Computed values

compound, space group, system, method, remark, result
monocation [Zn(C6H5O2)(H2O)4]⁺ in water solution, -, "octahedral, singlet, ligand bound by 1 phenolic O and 1 phenolic OH, protonated at coordinated phenolic O; ligand, in any protonation state: catecholate", B3LYP-D4/C-PCM with no outer waters, -, highest harmonic frequency 3827 cm^-1
amorphous HfO2 with 6.7×10¹⁴ OH/cm², -, "reaction [C4H9S]* + HfCl4 → Cl* + [C4H9S]HfCl3 at a full inhibitor layer of butanethiol (bound by BuSH + OH* → C4H9S* + H2O; 3.3 per nm²), 1.19 nm² supercell", r2SCAN+rVV10, not checked against measurements; one patch of a glass that a learned potential made, "overall reaction energy, separated reactants to separated products 0.28 eV"
"single Ta atom on defective monolayer h-BN (free-standing, single N vacancy)", -, "in its adsorbed configuration, reached from the upper face", r2SCAN+rVV10, -, QB(Ta) 0.56 e; Hirshfeld moment on Ta 0.00 Bohr magnetons; net magnetic moment (spin) 0 Bohr magnetons; nearest-neighbour Ta–B distance 2.17 Å
gaseous AlH(NMe3), -, name: hydrido(trimethylamine)aluminium, ωB97M-V without VV10//ωB97X-D3(BJ), not checked against measurements, rotationally averaged electronic polarisability in the static limit 14.9 Å^3
gas-phase dissociative ionization e⁻ + NiF(dmamp) → Ni(dmamp) + F⁺ + 2 e⁻, -, dmamp: 1-dimethylamino-2-methyl-2-propoxo, PBE0-D3(BJ)//ωB97X-D3(BJ), not checked against measurements, thermodynamic energy threshold E_thr at 0 K 22.71 eV
reaction Ta((CH3)3CN)(N(CH3)2)2(NH3)* → Ta((CH3)3CN)(N(CH3)2)2* + NH3* on N-terminated ε-TaN(10-11), -, -, r2SCAN+rVV10//rev-vdW-DF2, this method puts whole depositions too far uphill, ΔE_rxn (species adsorbed separately) -1.44 eV
nickel monoaluminide, "Pm-3m, no. 221", Ti_{Ni}, r2SCAN, not checked against measurements, "defect formation energy of dissolved Ti, chemical potentials fixed by bulk Ti and bulk Ni 1.88 eV"
gaseous CI2, -, name: diiodomethylene, ωB97M-V//ωB97X-D3(BJ), -, C 2p character of the excess-electron orbital in the relaxed anion 74 %; I 5p character of the excess-electron orbital in the relaxed anion 23 %; root-mean-square radius of the excess electron's orbital at the optimized anion geometry 1.7 Å
gaseous ZrO(OH), -, name: hydroxooxozirconium, ωB97X-D3(BJ), -, net atomic charge of zirconium in the Hirshfeld scheme 0.69 e; Hirshfeld charge of the lone O atom attached to the central Zr atom -0.48 e; Hirshfeld (stockholder) charge of coordinated OH -0.21 e; Hirshfeld ρs(Zr) 0.99; spin population (Hirshfeld) of the terminal oxygen attached to the central zirconium 0.00; Hirshfeld spin population of the OH ligand 0.01
bare TiN(100) slab, -, "reaction Mo(C6H6)2 → C12H11Mo* + H* (by C-H scission, on the surface's metal atoms) at a full inhibitor layer of bis(dimethylamino)dimethylsilane (bound by SiMe2(NMe2)2 → SiC4H12N* + C2H6N*; 1.1 per nm²), less one molecule per cell,, 1.78 nm² supercell", optB88-vdW//r2SCAN+rVV10, not checked against measurements; a structure isn't fully relaxed; its electronic state is in doubt, "TS energy relative to separated reactants 0.59 eV; TS energy on the inhibited surface relative to that on the uninhibited surface, each at its best site 0.28 eV; ΔE_rxn (separated reactants → adsorbed products) -0.48 eV"
a-InZnO (In:Zn = 1:5), -, "Zn atom (bonded to 4 O at 1.95 to 2.10 Å), undefected host, quenched structure no. 1", HSE06 on r2SCAN geometries, such values missed their lab check; a learned potential made the glass, ⁶⁷Zn quadrupole coupling constant (C_Q) 29.6 MHz
"V_O near the interface of SiO2 on Si0.5Ge0.5(001), Si0.5Ge0.5 lattice-matched in plane to Si", -, "0.9 Å into the Si0.5Ge0.5 from interface 1, total charge 0, reaction: Si-Si + H2 → Si-H + H-Si", r2SCAN+rVV10 + transition-state theory with a kT/h prefactor, one path at one site in one model; not checked against measurements, log10 of the ZPE-corrected reverse rate constant in s⁻¹ at 125 °C -11.8; log10 of the ZPE-corrected reverse rate constant in s⁻¹ at 400 °C -1.5